DFT results

AcSc(PO4)2 in P-3m1, trigonal was studied in r2SCAN shifted to the HSE06 gap, where its refractive index at long wavelengths equals 1.70, its electronic permittivity equals 2.88, its refractive index at 589 nm equals 1.71, its birefringence at long wavelengths equals 0.033, its birefringence at 589 nm equals 0.033 and its Abbe number equals 61.

Within r2SCAN+rVV10 shifted to the HSE06 gap, Eu(NH3)2(BH4)2 in Pbcn, orthorhombic is found to have an onset of direct absorption at 1 per μm of 3.80 eV, a theoretical onset above band gap of 0.36 eV, an onset of direct absorption at 10 per μm of 4.05 eV, a direct absorption at 589 nm of 0.00 per μm and an efficiency of an ideal solar cell 0.5 μm thick by direct absorption of 0.6 %.

AcCrMoO6 in P312 was studied in r2SCAN+U, where its site moments (Cr) equals 2.40 μB and its site moments (Mo) equals 0.10 μB.

Within r²SCAN, VMoPd4 in P4/mmm is found to have a states at the Fermi level of 0.65 per eV per atom.

ScGaSn in Cmcm was studied in r²SCAN (remark: metallic, and in good metals electrons carry most of the heat), where its bulk over shear modulus equals 1.61, its longitudinal sound speed equals 4.64 km/s, its transverse sound speed equals 2.70 km/s, its mean sound speed equals 3.00 km/s, its Debye temperature equals 324 K and its minimum lattice thermal conductivity equals 0.74 W/(m K).

Within r2SCAN+U, CeGdAl2O6 in Imm2, orthorhombic is found to have a field gradient Vzz (Gd) of -9.24 ×10²¹ V/m², a field gradient's asymmetry (Gd) of 0.50, a quadrupole coupling size (Gd) of 284 MHz, a highest NQR line (Gd) of 148 MHz, a field gradient Vzz (Al) of -0.157 ×10²¹ V/m² and a field gradient's asymmetry (Al) of 0.19.

Ca2PtCu3Ga4 in P-4m2, tetragonal was studied in r²SCAN (remark: metallic, and in good metals electrons carry most of the heat), where its bulk over shear modulus equals 2.59, its longitudinal sound speed equals 4.30 km/s, its transverse sound speed equals 2.17 km/s, its mean sound speed equals 2.43 km/s, its Debye temperature equals 278 K and its minimum lattice thermal conductivity equals 0.71 W/(m K).

YInBi in I4/mmm, tetragonal was studied in r2SCAN+rVV10, where its mean Bader basin volume (Y) equals 17.7 Å³, its mean Bader basin volume (In) equals 26.0 Å³ and its mean Bader basin volume (Bi) equals 40.6 Å³.

Cr2VMoO6 in R3, rhombohedral was studied in r2SCAN+U shifted to the HSE06 gap, where its refractive index at long wavelengths equals 2.35, its electronic permittivity equals 5.53, its refractive index at 589 nm equals 2.49, its birefringence at long wavelengths equals 0.014, its birefringence at 589 nm equals 0.008 and its onset of direct absorption at 1 per μm equals 2.37 eV.

BaCu4Si2 in I4/mcm, tetragonal was studied in r²SCAN, where its electrons per atom (filled shells, Ba 5p) equals 6.0, its band centre from the Fermi level (filled shells, Ba 5p) equals -13.55 eV, its electrons per atom (filled shells, Cu 3d) equals 9.7, its band centre from the Fermi level (filled shells, Cu 3d) equals -3.28 eV, its electrons per atom (filled shells, Si 3p) equals 3.6 and its band centre from the Fermi level (filled shells, Si 3p) equals -3.11 eV.

Within r²SCAN, La2Pd4Ga3Al in P-4m2, tetragonal is found to have a states at the Fermi level per eV per atom of its element (La 5d) of 0.97, a states at the Fermi level per eV per atom of its element (La 4f) of 0.10, a states at the Fermi level per eV per atom of its element (Pd 4d) of 0.26, a states at the Fermi level per eV per atom of its element (Ga 4s) of 0.062, a states at the Fermi level per eV per atom of its element (Ga 4p) of 0.76 and a states at the Fermi level per eV per atom of its element (Al 3p) of 0.66.

Ba5Pd2Au in I4/mcm was studied in r²SCAN, where its theoretical band gap with spin-orbit coupling equals 0.00 eV.

Within HSE06, BaPd2SnS4 in I-42m, tetragonal is found to have a theoretical band gap with spin-orbit coupling of 0.00 eV.

Within r²SCAN, MgCm2IrO6 in P21/c, monoclinic is found to have a sizes of spin moments (with spin-orbit coupling, Cm) of 6.17 μB, a sizes of spin moments (with spin-orbit coupling, Ir) of 0.33 μB and a net spin moment (with spin-orbit coupling) of 12.81 μB per formula unit.

Ge2Ta2O7 in Cmc21, orthorhombic was studied in r2SCAN shifted to the HSE06 gap, where its refractive index at 589 nm (along a) equals 2.31, its refractive index at 589 nm (along b) equals 2.35 and its refractive index at 589 nm (along c) equals 2.32.

Within r²SCAN, LaPdAl11 in C2/m is found to have a volume of 17.4 Å³/atom.